DFT results

[FeI(H2O)5]⁺(aq), high-spin octahedral, S = 2
functional: ωB97M-V/SMD//B3LYP-D4 with no outer waters
Fe–I Wiberg bond index: 0.28
Fe–Ow Wiberg bond index (min): 0.14
largest Fe–O(water) Wiberg bond index: 0.16